Calculations on HgTaS2 (space group #194) with r2SCAN yield a current spin polarisation (positive for majority spin) of 0.00 %, a minimum directional plasma frequency of 0.85 eV, a highest Drude plasma frequency along any direction of 3.78 eV, a resistivity–MFP product of 19.8 10⁻¹⁶ Ω m², a resistivity × electron MFP, best axis of 13.5 10⁻¹⁶ Ω m² and a resistivity times electron mean free path along the axis where the product is largest of 261.6 10⁻¹⁶ Ω m².